Calculated properties

Crystal  Symmetry  System  Functional  Remark  net unpaired spin inside the atomic Voronoi polyhedron [electrons]
ferroelectric orthorhombic hafnium dioxide  -  complex of C at the O position and F at the O position, charge 0, spin 1/2, on the O site with 3 Hf at a mean 2.10 Å and the O site with 4 Hf at a mean 2.18 Å, about C1 symmetry, nucleus: Hf with 6 O at 2.04 to 2.29 Å and 1 C at 2.23 Å, 2.23 Å from the atom with the most spin  PBEsol on HSE06 geometries  this charge is never the stable one; the electron may be partly the host's own  0.052
4H-carborundum  P63mc, no. 186  interstitial Ag, 4H polytype, charge 0, spin 1/2, about Cs symmetry, nucleus: Ag with 5 C at 2.00 to 2.44 Å and 5 Si at 2.15 to 2.46 Å, part of the defect, 2.15 Å from the atom with the most spin  r2SCAN on HSE06 geometries  this charge is never the stable one  0.015